With r²SCAN, we obtain for intermetallic ZrAg5 in P-62m a ρ(300 K) of 23.1 uOhm cm.
With r²SCAN, we obtain for intermetallic LaTiPt2Al in I-4m2 (cell parameters taken from SrTiPt2Al) a ρ(300 K) of 81.4 uOhm cm.
Calculations on ZrTiNSe in R3m (cell parameters taken from ZrTiCSe) with r²SCAN yield a ρ(300 K) of 46.0 uOhm cm.
Calculations on HfPd5Al in P4/mmm with r²SCAN yield a ρ(300 K) of 6.3 uOhm cm.
Calculations on CoPtGeSi in Pmc21 with r²SCAN yield a ρ(300 K) of 25.6 uOhm cm.
Calculations on intermetallic RuCu2 in P-3m1 with GGA-PBEsol yield a ρ(300 K) of 12.1 uOhm cm.
Calculations on intermetallic HfRh4Zn2Al in P4/mmm with r²SCAN yield a ρ(300 K) of 7.6 uOhm cm.
With r²SCAN, we obtain for AgLaY in Cmcm (on the lattice of MgLaY) a ρ(300 K) of 117.2 uOhm cm.
With GGA-PBEsol, we obtain for the iridium nickel silicide Ir2NiSi6 in P-3m1 a ρ(300 K) of 19.2 uOhm cm.
With GGA-PBEsol, we obtain for Zr6C2B in P-31m (cell parameters taken from Zr6C2N) a ρ(300 K) of 42.0 uOhm cm.
With GGA-PBEsol, we obtain for the calcium palladium nitride CaPdN in P42/mmc a ρ(300 K) of 6.3 uOhm cm.
With GGA-PBEsol, we obtain for Nb2WAl3 in R-3m a ρ(300 K) of 59.2 uOhm cm.
With GGA-PBEsol, we obtain for the barium zinc gallium silicide BaZnGaSi2 in I-4m2 a ρ(300 K) of 16.6 uOhm cm.
With r²SCAN, we obtain for intermetallic V2Al3 in P4/m (cell parameters taken from Ti2Al3) a ρ(300 K) of 54.7 uOhm cm.
With GGA-PBEsol, we obtain for intermetallic WRuIrRh in Pmmm a ρ(300 K) of 9.8 uOhm cm.
Calculations on Y2SiSe in P4/mmm (cell parameters taken from Sc2SiSe) with r²SCAN yield a ρ(300 K) of 12.2 uOhm cm.
With r²SCAN, we obtain for the cobalt nickel silicide CoNi3Si8 in Pm-3m a ρ(300 K) of 7.8 uOhm cm.
Calculations on AlB2-type vanadium diboride with GGA-PBEsol yield a ρ(300 K) of 7.4 uOhm cm. In experiments on it, the resistivity is 16 μΩ cm (AlB2 type, 293 K).
With r²SCAN, we obtain for intermetallic ZrNbMo in Imma a ρ(300 K) of 24.4 uOhm cm.
Calculations on W2MoSi in P42/mmc (on the lattice of V2MoSi) with GGA-PBEsol yield a ρ(300 K) of 9.4 uOhm cm.
Calculations on CaPtN in P4/mmm with GGA-PBEsol yield a ρ(300 K) of 4.2 uOhm cm.
Calculations on intermetallic MoTa2W3 in P-3m1 with r²SCAN yield a ρ(300 K) of 4.3 uOhm cm.
Calculations on intermetallic PdRh2 in Immm with r²SCAN yield a ρ(300 K) of 11.9 uOhm cm.
With r²SCAN, we obtain for the lanthanum gold germanide LaAuGe2 in R-3m a ρ(300 K) of 28.7 uOhm cm.
Calculations on BaSr3Pd in I4mm with r²SCAN (remark: doubtful) yield a ρ(300 K) of 54.9 uOhm cm.
With GGA-PBEsol, we obtain for Zr2GeSi2 in C2/c a ρ(300 K) of 66.6 uOhm cm.
With r²SCAN, we obtain for δ′-niobium nitride (-0.8% axial strain in the [0001] direction) a ρ(300 K) of 16.9 uOhm cm. As measured, unstrained NbN (δ, cubic, B1 (rock-salt), Fm-3m) has a resistivity of 60 μΩ cm.
Calculations on Zr2SnN in R3m (on the lattice of Ti2SnN) with GGA-PBEsol yield a ρ(300 K) of 9.2 uOhm cm.
Calculations on intermetallic RhPt in Pmmn with GGA-PBEsol yield a ρ(300 K) of 8.5 uOhm cm.
Calculations on AlAgCu2 in P2/m (on the lattice of NiAgCu2) with GGA-PBEsol yield a ρ(300 K) of 4.9 uOhm cm.
With r²SCAN, we obtain for Cu5SnSb in P4/mmm a ρ(300 K) of 9.5 uOhm cm.
Calculations on CrB-type scandium monosilicide with r²SCAN yield a ρ(300 K) of 17.9 uOhm cm. Measurements on it find a resistivity of 30 μΩ cm (293 K).